crystal & symmetry & experiment & functional & static dielectric constant ε$_0$ \\
\hline
pyrochlore Sn$_2$Lu$_2$O$_7$ & - & - & r2SCAN meta-GGA & 21.6 \\
Zr3GeO8 & I-42m & - & r2SCAN meta-GGA & 23.1 \\
double perovskite WMgBa$_2$O$_6$ & No. 225 & static permittivity 19 (complex perovskite, at microwave frequency) & r2SCAN meta-GGA & 20.5 \\
La$_2$Sr$_2$O$_5$ & No. 166 & - & r2SCAN meta-GGA & 22.8 \\
Ta$_2$Ca$_2$O$_7$ & No. 227 & Ta2Ca2O7 (monoclinic weberite polytype): static permittivity 22.6 (ceramic, microwave frequency, corrected for porosity) & r2SCAN meta-GGA & 62.1 \\
Sc2Ge2O7 & Fd-3m & - & r2SCAN meta-GGA & 28.3 \\
Hf$_2$ThO$_6$ & No. 60 & - & HSE06 hybrid DFT & 19.4 \\
orthorhombic perovskite ScYO$_3$ & - & ScYO3 (amorphous): static permittivity 17 (film) & r2SCAN meta-GGA & 26.3 \\
TiGd$_2$O$_5$ & No. 62 & - & HSE06 hybrid DFT & 15.6 \\
MgY$_2$GeO$_6$ & No. 14 & - & HSE06 hybrid DFT & 16.4 \\
ErCa$_3$LiO$_5$ & No. 5 & - & r2SCAN meta-GGA & 19.1 \\
TaGdO$_4$ & No. 14 & - & r2SCAN, with HSE06's ε∞ & 33.7 \\
Al$_4$Mg$_3$O$_9$ & No. 2 & - & HSE06 hybrid DFT & 8.7 \\
SrCdB2O5 & C2/c & - & r2SCAN meta-GGA & 8.9 \\